| Compound | Symmetry | Theory | N(E) within ~0.2 eV of EF [states/eV per atom] |
|---|---|---|---|
| tetragonal V₂Se | P4/nmm | HISS+SOC | 0.447 |